First-principles data

We ran LAK on r2SCAN geometries on an O atom (bonded to 2 In and 1 Ga at 1.85 to 2.16 Å) in amorphous InGaZnO4 of low density (4.75 g/cm³) (defect-free, quenched sample 4) (remark: such values missed their lab check; a learned potential made the glass) and found that its quadrupole coupling C_Q of ¹⁷O is 4.18 MHz.